Crystal & Symmetry & System & Functional & Remark & Result \\
\hline
(11-20)-oriented Au2AgInSb surface & P3m1, no. 156 & 6.4 Å film & MS-PBEl & doubtful: it includes the strain energy of another functional's geometry & surface energy 0.6 J/m2 \\
PtPd3Cu3 & R-3, no. 148 & - & GGA-PBEsol & - & elastic constant C33 322.9 GPa; elastic constant C44 50.84 GPa; Poisson's ratio (Hill average) 0.367; longitudinal speed of sound in a polycrystal 4.691 km/s; transverse speed of sound in a polycrystal 2.150 km/s; elastic Debye temperature 304.1 K \\
HfPt2 & I4/mmm & - & r²SCAN & - & volume 17 Å³/atom \\
SrAg2GaGe & I4mm & (100) surface, 4.5 Å film & HSE & doubtful: it includes the strain energy of another functional's geometry & surface energy 0.8 J/m2 \\
MgPb3S2Se2 & Pmm2 & neutral S vacancy (next to 6 Pb), 32-atom cell, from the pure elements & r²SCAN & - & formation energy 2.2 eV \\
lithium azide (LiN3) & C2/m, no. 12 & (010) face, 9.9 Å film & HISS & doubtful: it includes the strain energy of another functional's geometry & surface energy 0.2 J/m2 \\
ScMnPt2 & P4/mmm, no. 123 & - & PBEsol+DMFT & - & largest lasting moment of a d shell in the paramagnet 3.711 μB; largest instantaneous moment of a d shell 3.831 μB \\
ferroelectric lithium tantalate & R3c, no. 161 & lithium-site niobium, 1 in 8 & r²SCAN & - & substitution energy 3.5 eV \\
Zr6VSb2 & P31m & - & r²SCAN & - & density of states within about 0.4 eV of the Fermi level 0.816 states/eV per atom \\
Ti4InSbN2 & P-6m2, no. 187 & - & MACE-MPA-0 (machine-learned potential) & without LO-TO splitting & highest zone-center phonon frequency 489 cm-1 \\
(010)-oriented Cs2K2OsO4 surface & C2/m, no. 12 & 6.4 Å film & GGA-PBEsol & - & net magnetic moment 0.2 μB/atom \\
CoCu2Al4 & Cm, no. 8 & - & EAM (force field) & without LO-TO splitting & highest zone-center phonon frequency 308 cm-1 \\